Calculated properties

r2SCAN predicts that rhombohedral Ta2BeCo3 (R-3m, no. 166) has an enthalpy of formation of -0.2 eV atom⁻¹.
MS1 predicts that trigonal HfTi2C3 (P3m1, no. 156) has an enthalpy of formation of -0.6 eV atom⁻¹.
HSE06 gives monoclinic InGa2BP4 (Cm, no. 8) an enthalpy of formation of -0.3 eV atom⁻¹.
WC predicts that monoclinic Li2YRhO4 (P2/m, no. 10) (remark: doubtful: it includes the strain energy of another functional's geometry) has an enthalpy of formation of -2.1 eV atom⁻¹.
PET-MAD-S 1.6 (machine-learned potential) predicts that Li2HgSiSe2Te2 (Fmm2) has an enthalpy of formation of -0.7 eV atom⁻¹.
PBEsol predicts that hexagonal Hf5Zn (P-62m, no. 189) has an enthalpy of formation of 0.0 eV atom⁻¹.
LDA predicts that BaYAgTe3 (Cmcm) has an enthalpy of formation of -1.3 eV atom⁻¹.
r2SCAN gives rhombohedral In4Al3Sb4As3 (R3m, no. 160) an enthalpy of formation of -0.3 eV atom⁻¹.
MACE-MPA-0 (machine-learned potential) gives PtZn3 (P-6m2) an enthalpy of formation of -0.2 eV atom⁻¹.
PBEsol predicts that trigonal Ta2W2CN3 (P3m1, no. 156) has an enthalpy of formation of -0.7 eV atom⁻¹.
WC predicts that tetragonal CuHg2BSe4 (I-4, no. 82) has an enthalpy of formation of -0.2 eV atom⁻¹.
optB88-vdW gives rhombohedral Zn5Se2Te3 (R3m, no. 160) an enthalpy of formation of -0.5 eV atom⁻¹.
HSE06 predicts that cubic PtNi7 (Fm-3m, no. 225) (remark: doubtful) has an enthalpy of formation of -0.2 eV atom⁻¹.
PET-OMat-S (machine-learned potential) gives orthorhombic La2CuPS5 (Ima2, no. 46) an enthalpy of formation of -1.3 eV atom⁻¹.
optB88-vdW gives rhombohedral Hf2GaN (R3m, no. 160) an enthalpy of formation of -1.2 eV atom⁻¹.
LDA predicts that CaCu5-type SrPt5 has an enthalpy of formation of -0.5 eV atom⁻¹.
PBEsol predicts that tetragonal Ti2HfGa5 (I4mm, no. 107) has an enthalpy of formation of -0.4 eV atom⁻¹.
PET-OMat-S (machine-learned potential) gives Sc4HfCd (P4/mmm) an enthalpy of formation of -0.1 eV atom⁻¹.
r2SCAN predicts that YGaAl2N4 (Pmm2) has an enthalpy of formation of -1.2 eV atom⁻¹.
optB86b-vdW predicts that HfZrLiAg (P4mm) has an enthalpy of formation of 0.0 eV atom⁻¹.
LDA predicts that Cs2VF4 (I4/mmm) has an enthalpy of formation of -3.0 eV atom⁻¹.
RPA@r2SCAN predicts that rhombohedral Ca3MoO6 (R3, no. 146) has an enthalpy of formation of -2.8 eV atom⁻¹.
PBEsol predicts that MgYNO (Pmc21) has an enthalpy of formation of -2.1 eV atom⁻¹.
r2SCAN predicts that trigonal Mg3Cd2ZnSe6 (P3m1, no. 156) has an enthalpy of formation of -1.1 eV atom⁻¹.
TPSS predicts that tetragonal SrNi2As2 (I4/mmm, no. 139) has an enthalpy of formation of -0.6 eV atom⁻¹.
PBEsol predicts that trigonal Sc3AlO6 (P-3m1, no. 164) has an enthalpy of formation of -3.2 eV atom⁻¹.
SG4 gives CsLiHfBr4Cl2 (C2) (remark: doubtful: it includes the strain energy of another functional's geometry) an enthalpy of formation of -1.7 eV atom⁻¹.
HSE06 predicts that cubic Tl2SiCl6 (Fm-3m, no. 225) has an enthalpy of formation of -1.1 eV atom⁻¹.
MACE-MPA-0 (machine-learned potential) predicts that NaAg3HfS4 (P-43m) has an enthalpy of formation of -0.8 eV atom⁻¹.
optB86b-vdW predicts that orthorhombic Ga3NP2 (C222, no. 21) (remark: doubtful: it includes the strain energy of another functional's geometry) has an enthalpy of formation of -0.3 eV atom⁻¹.
SevenNet-l3i5 (machine-learned potential) gives Zr3Ti3Mn2CoPd3 (Cmm2) an enthalpy of formation of -0.5 eV atom⁻¹.
LDA gives BiNbO4 (P2/c) (remark: doubtful: it includes the strain energy of another functional's geometry) an enthalpy of formation of -2.5 eV atom⁻¹.